1. platinum digermanide (PtGe₂) (Pnnm), (010) face, 15.7 Å thick film: GGA-PBE work function φ 4.52 eV